DFT results

Within r2SCAN+rVV10, Li2Sr5Cl12 (space group C2/m) is found to have an electron density of states mass of 0.46 m_e, an effective density of conduction states at 300 K of 7.9e+18 per cm³, a distance to the next conduction band of 0.30 eV, a hole mass of 2.1 m_e, a hole density of states mass of 6.2 m_e and an effective density of valence states at 300 K of 3.9e+20 per cm³. Within r2SCAN+U, trigonal MnTiTeO6 (space group P-31c, No. 163) is found to have a gap slope with pressure of -49.1 meV/GPa, a calculated gap slope with log volume of 5.84 eV, a calculated least direct gap slope with log volume of 5.97 eV, a log moment slope with log volume of 0.07 and a hydrostatic bulk modulus of 119 GPa. Within r2SCAN, monoclinic NiPt6Ga2 (space group C2/m, No. 12) is found to have a net magnetic moment of 0.0 μB per atom. monoclinic Rb3Y2InO6 (space group C2/m, No. 12) was studied in r2SCAN shifted to the HSE06 gap, where its refractive index at 589 nm (perpendicular to the ab plane) equals 1.84, its refractive index at 589 nm (along a) equals 1.91 and its refractive index at 589 nm (along b) equals 1.91.